shorted capacitor of wurtzite Al0.67Sc0.33N (0001) on Pt(111) and under Al(111), 8 cation planes thick, ordered alloy with zigzag chains of the rarer cation, fcc Pt and fcc Al strained to fit the film, abrupt single-domain model, polarized toward the top interface
functional: PBEsol on r²SCAN+rVV10 geometries
remark: not checked against measurements
out-of-plane electric field in the film (negative if it opposes the polarization): -4.0 MV/cm